According to DD-RSH-CAM, a vacant Ba site (Va_Ba) in ordered BaHf0.5Ti0.5O3 [P4mm] has a transition level above valence band (+2/+1) of 1.20 eV and a transition level below conduction band (+2/+1) of 4.03 eV.

At the r²SCAN+rVV10 with HSE06 band edges level, an O atom occupying a Br lattice site (O_Br) in LiCaYBr6 [P-31c] shows a transition level above valence band (0/-1) of 1.33 eV and a transition level below conduction band (0/-1) of 3.89 eV.

According to HSE06 hybrid DFT, a vacant Sn site (Va_Sn) in ordered Cu2Cd0.5Zn0.5SnS4 [P-42m] (site 1d at 0.5 0.5 0) has a transition level above valence band (+1/0) of 0.67 eV, a transition level below conduction band (+1/0) of 0.47 eV, a transition level above valence band (0/-1) of 1.04 eV, a transition level below conduction band (0/-1) of 0.10 eV, a transition level above valence band (-1/-2) of 1.07 eV and a transition level below conduction band (-1/-2) of 0.07 eV.

At the PBE0 level, a defect pair of an Al atom occupying a Zr lattice site and a Ta atom occupying a Zr lattice site (Al_Zr–Ta_Zr) in monoclinic ZrO2 (remark: at or just beyond a band edge in HSE06) shows a transition level above valence band (-1/-2) of 5.67 eV and a transition level below conduction band (-1/-2) of 0.30 eV.

According to DD-RSH-CAM, a Si atom occupying a B lattice site (Si_B) in Ag2AlBSe4 [I-4] has a transition level above valence band (+1/-1) of 2.31 eV and a transition level below conduction band (+1/-1) of 0.48 eV.

According to r²SCAN with HSE06 band edges, a Sb atom occupying a Si lattice site (Sb_Si) in MnAlSi [I4mm] (remark: further charges may be stable) has a transition level above valence band (+1/0) of 1.48 eV and a transition level below conduction band (+1/0) of 0.56 eV.

According to r²SCAN with HSE06 band edges, a F atom occupying an O lattice site (F_O) in K2NiF4-type Ca2SiO4 [I4/mmm] (site 4e at 0 0 0.16) (remark: further charges may be stable) has a transition level above valence band (+1/-1) of 5.49 eV and a transition level below conduction band (+1/-1) of 0.64 eV.

According to r²SCAN with HSE06 band edges, H in an interstitial position (H_i) in monazite-type BiPO4 [P2_1/c] has a transition level above valence band (+1/-1) of 4.31 eV and a transition level below conduction band (+1/-1) of 1.02 eV.

According to HSE06 hybrid DFT, F on O's site in Ba2DySbO6 [Fm-3m] (remark: 4f levels left out) has a transition level above valence band (+1/-1) of 4.10 eV and a transition level below conduction band (+1/-1) of 1.53 eV.

At the r²SCAN+rVV10 with HSE06 band edges level, a Mg atom occupying a Ga lattice site (Mg_Ga) in CaGa2Se4 [I422] (remark: further charges may be stable) shows a transition level above valence band (0/-1) of 0.49 eV and a transition level below conduction band (0/-1) of 2.13 eV.

According to HSE06 hybrid DFT, interstitial H in AgMg2GaS4 [I-42m] has a transition level above valence band (+1/-1) of 2.22 eV and a transition level below conduction band (+1/-1) of 1.05 eV.

At the r²SCAN with HSE06 band edges level, a vacant Nb site (Va_Nb) in InNbO4 [C2/m] shows a transition level above valence band (-3/-5) of 3.02 eV and a transition level below conduction band (-3/-5) of 2.03 eV.

At the r²SCAN+rVV10 with HSE06 band edges level, a N atom occupying a S lattice site (N_S) in NbS4 [C2/c] (site 8f at 0.23 0.31 0.76) shows a transition level above valence band (+1/0) of 0.23 eV, a transition level below conduction band (+1/0) of 1.37 eV, a transition level above valence band (0/-1) of 0.93 eV and a transition level below conduction band (0/-1) of 0.68 eV.

At the HSE06 hybrid DFT level, B vacancy in Ag2InBSe4 [I-4] shows a transition level above valence band (-2/-3) of 1.18 eV and a transition level below conduction band (-2/-3) of 0.33 eV.

According to HSE06 hybrid DFT, interstitial H in BaSi2P2 [P42mc] has a transition level above valence band (+1/-1) of 0.90 eV and a transition level below conduction band (+1/-1) of 0.44 eV.

According to r²SCAN with HSE06 band edges, a Zr atom occupying an Y lattice site (Zr_Y) in YSc3Se6 [P2_1/m] has a transition level above valence band (+1/0) of 1.09 eV and a transition level below conduction band (+1/0) of 0.08 eV.